First-principles data

| formula | space group | theory | remark | energy difference ΔE with respect to the Immm ordered configuration [meV atom⁻¹] |
|---|---|---|---|---|
| monoclinic Sr2SnS3 | C2/c, #15 | B3LYP | doubtful: it includes the strain energy of another functional's geometry | -1.356 |